Formula  Space group  Case  Method  Remark  Result
tetragonal Ta-Nb-Cu-Al compound TaNbCu₃Al₃  P4mm  -1.5% equibiaxial strain in (001)  HSE  -  wavenumber of the lowest-lying optical phonon at the Brillouin zone centre (negative if imaginary) 110.7 cm-1
HfZrLiAg  P4mm  -  GGA-PBEsol  -  wavenumber of the lowest-lying optical phonon at the Brillouin zone centre (negative if imaginary) 82.06 cm-1
trigonal Be₃Cd₃S₅Se  P3m1  -  r²SCAN  -  wavenumber of the lowest-lying optical phonon at the Brillouin zone centre (negative if imaginary) 24.44 cm-1; mean κ_lat (T = 300 K) 3.770 W/m-K; κ_lat ⊥ c at 300 K 4.817 W/m-K; direction-averaged lattice contribution to the thermal conductivity at 300 K with every element isotopically pure 3.864 W/m-K
trigonal Sr-La-Ir compound SrLaIr  P3m1  -  PET-MAD-S 1.6 (machine-learned potential)  -  wavenumber of the lowest-lying optical phonon at the Brillouin zone centre (negative if imaginary) 78.14 cm-1
orthorhombic hafnium indium boride Hf₂InB₂  Cmmm  -  PET-MAD-S 1.6 (machine-learned potential)  doubtful: it relaxed to a cell whose proportions differ from the given one's by over 8%  wavenumber of the lowest-lying optical phonon at the Brillouin zone centre (negative if imaginary) 64.92 cm-1
Na3In3SeS5  P31m  at 2 GPa  PET-OMAD-S (machine-learned potential)  -  wavenumber of the lowest-lying optical phonon at the Brillouin zone centre (negative if imaginary) 83.12 cm-1
2H-Si  -  sheared by +3% between the [11̄00] and [0001] axes  modified Tersoff (force field)  -  wavenumber of the lowest-lying optical phonon at the Brillouin zone centre (negative if imaginary) 177.7 cm-1
rhombohedral Ba₂OS  R3̄m  -  PET-OMat-S (machine-learned potential)  -  wavenumber of the lowest-lying optical phonon at the Brillouin zone centre (negative if imaginary) 62.05 cm-1
niggliite (PtSn)  -  -0.75% equibiaxial strain in (0001)  r²SCAN  -  wavenumber of the lowest-lying optical phonon at the Brillouin zone centre (negative if imaginary) 78.55 cm-1
half-Heusler TiPtGe  F-43m  -  r²SCAN  -  wavenumber of the lowest-lying optical phonon at the Brillouin zone centre (negative if imaginary) 197.0 cm-1; average high-frequency dielectric constant 17.45; n_avg (long-wavelength limit, mean over directions) 4.177; birefringence (ne − no) 0.000
triclinic Zn₄Si₃GeN₈  P1  at a pressure of 6 GPa  r²SCAN  -  wavenumber of the lowest-lying optical phonon at the Brillouin zone centre (negative if imaginary) 142.0 cm-1; average high-frequency dielectric constant 4.891; n_avg (long-wavelength limit, mean over directions) 2.212
TiCu4Al3  I4/mmm  -  r²SCAN  -  wavenumber of the lowest-lying optical phonon at the Brillouin zone centre (negative if imaginary) 114.5 cm-1
orthorhombic La-Rh-Pd compound La₂RhPd  Amm2  -  PET-OMat-S (machine-learned potential)  -  wavenumber of the lowest-lying optical phonon at the Brillouin zone centre (negative if imaginary) 64.93 cm-1
HfNiZn2  F-43m  -  LDA  -  wavenumber of the lowest-lying optical phonon at the Brillouin zone centre (negative if imaginary) 146.7 cm-1
MgSc2Zr  P4mm  -  GGA-PBEsol  -  wavenumber of the lowest-lying optical phonon at the Brillouin zone centre (negative if imaginary) 115.5 cm-1; phonon contribution to the basal-plane electrical resistivity at 300 K 47.39 uOhm cm; phonon-limited electrical resistivity ρc at 300 K 103.1 uOhm cm; EPC constant λ 0.329; electron mean free path at 300 K 3.537 nm
tetragonal Sr-Ti-Pt-In compound SrTiPt₂In  I4̄m2  -  GGA-PBEsol  -  wavenumber of the lowest-lying optical phonon at the Brillouin zone centre (negative if imaginary) 74.14 cm-1
C6N4  P21/c  -  rVV10  -  wavenumber of the lowest-lying optical phonon at the Brillouin zone centre (negative if imaginary) 41.04 cm-1
tetragonal Ca-Ti-Pt-Sn compound CaTiPt₂Sn  I4̄m2  -  PET-OMat-S (machine-learned potential)  -  wavenumber of the lowest-lying optical phonon at the Brillouin zone centre (negative if imaginary) 77.04 cm-1
rhombohedral magnesium silver iodide MgAgI₃  R3̄  -  GGA-PBEsol  -  wavenumber of the lowest-lying optical phonon at the Brillouin zone centre (negative if imaginary) 27.73 cm-1; average high-frequency dielectric constant 4.833; n_avg (long-wavelength limit, mean over directions) 2.199; birefringence (ne − no) -0.255
trigonal SnWSe₂Te₂  P3m1  -  r2SCAN+rVV10  -  wavenumber of the lowest-lying optical phonon at the Brillouin zone centre (negative if imaginary) 12.33 cm-1
orthorhombic nickel selenide Ni₂Se  Cmcm  -  r2SCAN+rVV10  -  wavenumber of the lowest-lying optical phonon at the Brillouin zone centre (negative if imaginary) 100.7 cm-1
hexagonal Nb-Pd-Ga compound NbPdGa  P6₃/mmc  -  GGA-PBEsol  -  wavenumber of the lowest-lying optical phonon at the Brillouin zone centre (negative if imaginary) 86.59 cm-1; phonon contribution to the basal-plane electrical resistivity at 300 K 54.64 uOhm cm; phonon-limited electrical resistivity ρc at 300 K 16.36 uOhm cm; EPC constant λ 0.642; electron mean free path at 300 K 3.405 nm
orthorhombic H₅NBr₂  Imm2  at the lattice parameters of H₅NCl₂  PBEsol+D3(BJ)  -  wavenumber of the lowest-lying optical phonon at the Brillouin zone centre (negative if imaginary) 66.56 cm-1
BiInO3  Pna21  +1.5% biaxial strain in the (010) plane, other dimensions held  PET-OMat-S (machine-learned potential)  -  wavenumber of the lowest-lying optical phonon at the Brillouin zone centre (negative if imaginary) 58.57 cm-1
wurtzite CdO  -  -  HISS  -  wavenumber of the lowest-lying optical phonon at the Brillouin zone centre (negative if imaginary) 66.02 cm-1
tetragonal Ni-Ag-In compound NiAgIn₄  P4/mmm  at a pressure of 1.5 GPa  PET-OMat-S (machine-learned potential)  -  wavenumber of the lowest-lying optical phonon at the Brillouin zone centre (negative if imaginary) 74.86 cm-1
hexagonal CSi₃  P6̄m2  +0.75% equibiaxial strain in (0001)  GFN1-xTB (tight binding)  -  wavenumber of the lowest-lying optical phonon at the Brillouin zone centre (negative if imaginary) 86.44 cm-1
trigonal Si₅Sn  P3m1  -  optPBE-vdW  -  wavenumber of the lowest-lying optical phonon at the Brillouin zone centre (negative if imaginary) 67.72 cm-1
rhombohedral strontium iridium germanide SrIrGe₂  R3̄m  -  LDA  -  wavenumber of the lowest-lying optical phonon at the Brillouin zone centre (negative if imaginary) 76.38 cm-1
SrMg2ZnGa  I4mm  -  GGA-PBEsol  -  wavenumber of the lowest-lying optical phonon at the Brillouin zone centre (negative if imaginary) 96.96 cm-1
tetragonal Nb-Fe compound Nb₅Fe  P4/mmm  +1.6% equibiaxial strain in (001)  MEAM (force field)  -  wavenumber of the lowest-lying optical phonon at the Brillouin zone centre (negative if imaginary) 60.81 cm-1
Cr3Si-type Nb₃Rh  -  -  PET-MAD-S 1.6 (machine-learned potential)  -  wavenumber of the lowest-lying optical phonon at the Brillouin zone centre (negative if imaginary) 118.6 cm-1